Calculated properties

According to r²SCAN+D3(BJ), a neutral Se vacancy (site 2 of 4) in NbMoS2Se2 (P3m1) (36-atom cell, from the pure elements) has an E$_f$ of 3.2 eV.
At the DFT-r2SCAN level, a neutral Ru vacancy in RuRhAgAl (F-43m) (32-atom cell, from the pure elements) shows an E$_f$ of -0.6 eV.
At the SevenNet-0 (machine-learned potential) level, the V$_{P}$ (q = 0) defect (site 4 of 4) in TaNb$_6$P$_7$ (P$\bar{6}$m2) (42-atom host supercell, chemical potentials taken from the elemental phases) shows an E$_f$ of 2.8 eV.
According to DFT-r2SCAN, the Ni$_{i}$ (q = 0) defect in rhombohedral NiS (supercell size: 30 atoms, chemical potential limit: Ni-rich) (remark: doubtful: it includes the strain energy of another functional's geometry) has an E$_f$ of 1.1 eV.
According to DFT-PBEsol, the O$_{i}$ (q = 0) defect in ordered Al$_{0.25}$In$_{0.75}$N (P$\bar{4}$3m) (32-atom host supercell, chemical potentials taken from the elemental phases) has an E$_f$ of 0.5 eV.
According to DFT-PBE, the V$_{Ti}$ (q = 0) defect in Ti$_6$AgAu (Fm$\bar{3}$m) (32-atom host supercell, chemical potentials taken from the elemental phases) has an E$_f$ of 1.8 eV.
At the DFT-PBEsol level, the F$_{i}$ (q = 0) defect in CrF$_3$ (R$\bar{3}$c) (supercell size: 32 atoms, chemical potential limit: Cr-rich) shows an E$_f$ of 3.6 eV.
According to PET-MAD-S 1.6 (machine-learned potential), a neutral Pb vacancy in PbSnSe2Te (R3m) (35-atom cell, from the pure elements) (remark: doubtful: it includes the strain energy of another functional's geometry) has an E$_f$ of 2.4 eV.
At the DFT-PBE level, the V$_{C}$ (q = 0) defect (site 3 of 3) in Zr$_4$MoC$_5$ (R$\bar{3}$m) (30-atom host supercell, chemical potentials taken from the elemental phases) shows an E$_f$ of -0.7 eV.
At the DFT-r2SCAN level, the Al$_{Ga}$ (q = 0) defect (site 1 of 2) in InGaAlN$_3$ (P3m1) (36-atom host supercell, chemical potentials taken from the elemental phases) (remark: doubtful: it includes the strain energy of another functional's geometry) shows an E$_f$ of -1.9 eV.
At the optB88-vdW level, a neutral Se vacancy (site 1 of 4) in TaMo3S4Se4 (P3m1) (36-atom cell, from the pure elements) (remark: doubtful: it includes the strain energy of another functional's geometry) shows an E$_f$ of 2.7 eV.
According to MACE-MPA-0 (machine-learned potential), the Si$_{Ge}$ (q = 0) defect in ordered Sn$_{0.25}$Ge$_{0.125}$Si$_{0.625}$ (Pmm2) (32-atom host supercell, chemical potentials taken from the elemental phases) has an E$_f$ of 0.0 eV.